Simulation summary

r²SCAN+U predicts that t-FeLiO2 (Pna21) has a second-order elastic constant C11 of 154 GPa, a second-order elastic constant C12 of 65.6 GPa, a second-order elastic constant C13 of 60.6 GPa, a second-order elastic constant C22 of 135 GPa, a second-order elastic constant C23 of 55.3 GPa and a second-order elastic constant C33 of 138 GPa.
r²SCAN predicts that CuAl5Se8 (C2) has a second-order elastic constant C46 of 0.2 GPa.
r²SCAN gives La4AuSn8 (Pmm2) a second-order elastic constant C44 of 36.4 GPa, a second-order elastic constant C55 of 37.6 GPa and a second-order elastic constant C66 of 47.5 GPa.
r²SCAN gives K2P2O5F2 (C2/c) a second-order elastic constant C46 of -3.8 GPa.